Simulation summary

gaseous SnF2, name: tin difluoride; G0W0@ωB97X-D3(BJ)//ωB97X-D3(BJ); IE of occupied level 1, numbered from the top with degenerate levels merged 11.3 eV
amorphous In-Ga-Zn oxide (In:Ga:Zn = 1:3:2), O atom (bonded to 1 Ga and 3 Zn; 3.02 Å from the defect) at an O vacancy holding one H (charge -1; as H on metal; the missing O was bonded to 2 Ga and 2 Zn; nearest metals Ga at 1.8 Å, Zn at 2.2 Å, Ga at 2.4 Å, Zn at 3.3 Å and Ga at 3.6 Å); LAK on r2SCAN geometries (remark: such values missed their lab check; a learned potential made the glass; metals trap two of the electrons, and in HSE06 such forms are almost never as stable as charge +1); ¹⁷O quadrupolar coupling constant C_Q 2.43 MHz
InAlP₂ in the P-4m2 structure with 3.12% substitution of In by Si (3.4×10²⁰ cm⁻³), neutral dopants arranged periodically in an ordered alloy, fixed undoped r2SCAN cell, without spin-orbit interaction; LAK on r2SCAN geometries (remark: not checked against measurements); ratio of free-electron concentration to dopant concentration 1
bare Ru(0001), band of the O-C stretch of CH3 bonded to O (one mode per cell) at the reacting site before the step OMe* → H2C=O* + H* (earlier: OMe is adsorbed alone), 1.0 nm² cell; DFT (PBEsol) (remark: such values missed their lab check in r2SCAN+rVV10); harmonic vibrational wavenumber ν̃ 1004 cm^-1
Ba/Mo co-substituted Pca2₁ ZrO₂ (Ba on 3.12% of cation sites, Mo on 3.12% of cation sites), stress-free, single Zr₃₀BaMoO₆₄ special quasirandom structure, collective polarization reversal through the nonpolar tetragonal intermediate; r2SCAN+rVV10 (remark: not checked against measurements); switching barrier E_b 26.0 meV per formula unit; energy of the switched state referenced to the as-built state, dopants staying on the same sites -13.7 meV per formula unit; P_s = ΔP/2 along the c axis 51.5 μC/cm²
amorphous Ga-Zn oxide (Ga:Zn = 1:2), O atom (bonded to 1 Ga and 2 Zn; 2.98 Å from the defect) (the lower in coupling of 2 such) at an O vacancy with one H 4.0 Å away (charge -1; as H on metal; the missing O was bonded to 1 Ga and 2 Zn; the metals nearest to the vacant site are Zn at 1.4 Å, Zn at 1.7 Å, Ga at 2.1 Å, Ga at 3.1 Å and Zn at 3.2 Å); HSE06 on r2SCAN geometries (remark: such values missed their lab check; a learned potential made the glass; metals trap two of the electrons, and in HSE06 such forms are almost never as stable as charge +1); ¹⁷O quadrupolar coupling constant C_Q -3.84 MHz
bare Cu(100), Cl atom (bonded to 4 Cu of the surface) of the adsorbed product of the step WCl5 → WCl4* + Cl*, coverage 0.99 per nm²; PBEsol ΔSCF on r2SCAN+rVV10 geometries (remark: its lab check passed, but had no case like this; may be in another magnetic state; the product may have lower forms); Cl 2p3/2 binding energy (referenced to the Fermi level, calibrated to one measured line) 198.63 eV
gallium zinc oxide (amorphous, 5 Ga per 1 Zn), Ga atom (with a share of the trapped electrons; neighbours O at 1.89, 1.93 and 1.96 Å; H at 2.13 Å; nearest metal Ga at 2.51 Å; 1.59 Å from the defect) at an O vacancy holding one H (charge -1; as H on metal; the missing O was bonded to 3 Ga; nearest metals Ga at 1.6 Å, Ga at 2.1 Å, Ga at 2.2 Å, Zn at 3.2 Å and Ga at 3.6 Å); DFT (r2SCAN) (remark: not checked against measurements; a learned potential made the glass; metals trap two of the electrons; without the cell's charged background, about 0.2 eV higher per unit of positive charge; with the core hole its sign may differ); initial-state Ga 1s core-level shift (CLS) from the mean Ga binding energy in the defect-free film 0.20 eV; initial-state Ga 1s core-level shift (CLS) from the same atom's binding energy in the pristine structure 0.02 eV
decomposition of adsorbed Ti(CH₃)Cl₃ to adsorbed Ti(CH₂)Cl₃ and adsorbed H on silicon-terminated C54 TiSi₂(111) with 17.6 preadsorbed titanium atoms per square nanometer, slab cell with a surface area of 1.36 nm²; rev-vdW-DF2 (remark: this method missed its lab check on clean surfaces' barriers; the program warned about an electronic state); transition-state energy relative to the gas-phase reactant -5.13 eV
aqueous-phase Si–C scission by HF₂⁻ in the SiF₃-CH₂Si(OH)₃ cluster model of SiC or SiCO, extra explicit waters: 3, etchant: 1 M, mechanism: associative; ωB97M-V/C-PCM//B3LYP-D4 (remark: this method missed its lab check; the change with temperature is unreliable); lg(k/s⁻¹) per bond from Eyring theory at 80 °C and c(etchant) = 1 mol/L -3.8
gallium nitride, Ir_{Ga} center, charge +1, spin 1/2, about Cs symmetry, nucleus: Ir with 4 N at 1.97 to 2.00 Å, part of the defect and with the most spin; hybrid DFT (HSE06) (remark: transition-metal guests' couplings missed their lab check; much of the isotropic part may be the PAW potential's error; the PAW potential made test molecules' isotropic parts too large; the orbital term is left out, and may be large; the isotropic part lacks core polarization; in a test radical the isotropic part was over 25% off the all-electron value); smallest-magnitude principal value of the ¹⁹³Ir hyperfine tensor -19.7 MHz; principal value of A(¹⁹³Ir) of intermediate magnitude -71.1 MHz; principal ¹⁹³Ir hyperfine coupling constant (largest in magnitude) -116 MHz
polar Pca2_1 Hf₀.₅Zr₀.₅O₂(111) slab between the (0001) faces of two ruthenium electrodes shorted together, 6 cation planes thick, ordered alloy, hcp Ru strained to fit the film, abrupt single-domain model, polarization counted from cubic fluorite, with Sr in place of all the outermost cations and 1 O removed for each outermost cation at its top interface, polarized toward the top interface; TASK on r2SCAN+rVV10 geometries (remark: the same calculation in HSE06 missed its lab check; rough, as the potential in the film isn't linear); n-type SBH (polarization away from the interface) 1.98 eV; electron SBH at the interface on the head side of the polarization vector 3.05 eV; hole barrier height for polarization directed away from the interface 3.42 eV; Schottky barrier for holes Φ_Bp (P toward the contact) 2.34 eV
reaction of the SiO₂ model cluster Si(OH)F₂-OSi(OH)₃ with two molecules of HF in water that breaks the Si–O bond, 3 extra explicit H2O, [preassociated etchant] = 1 M, associative mechanism; PBE0-D3(BJ)/SMD//B3LYP-D4 (remark: this method missed its lab check; in ωB97M-V/SMD it lies below a neighboring minimum, so is no barrier from that side); ΔG(isolated reactants → H-transfer TS4) at 25 °C 3.4 kJ/mol
amorphous oxide with a metal composition of In:Ga:Zn = 2:3:1, In atom (bonded to 6 O; 2.77 Å from the defect) at interstitial H (charge +1; as a hydroxyl; nearest metals Zn at 2.5 Å, In at 2.7 Å, Zn at 2.7 Å, In at 2.8 Å and Ga at 3.1 Å); HSE06 on r2SCAN geometries (remark: such values missed their lab check, which had only other elements; a learned potential made the glass; includes a lasting rearrangement of the glass); ¹¹⁵In NQCC (C_Q) 198 MHz
aluminum nitride, nearest-neighbor O_{N}–Ti_{Al} pair, charge +1, spin 1/2, about Cs symmetry, nucleus: Al with 4 N at 1.87 to 1.90 Å, 3.16 Å from the atom with the most spin, mean of 2 alike; PBEsol on HSE06 geometries (remark: the isotropic part lacks core polarization); isotropic ²⁷Al HFCC 13.9 MHz; ²⁷Al dipolar hyperfine coupling b (A_∥ = a_iso + 2b) 1.06 MHz
amorphous InGaZnO₄ bearing 6.9 OH groups per square nanometer, C atom (in C5HF6O2; bonded to 3 F and C; one of 2 alike) of reacted hexafluoroacetylacetone (enol) (split into C5HF6O2 (on Ga) and H (on O)), at a coverage of 0.86/nm²; HSE06 ΔSCF on r2SCAN+rVV10 geometries (remark: not checked against measurements; one small patch, and a learned potential made the glass; the surface is metastable, as it has a lower form; other products may be lower; less sure, as electrons probably drifted into a level that the hole pulls down); C 1s BE shift relative to the free Hhfac molecule (C bonded to 3 F and C), 2-atom average -1.31 eV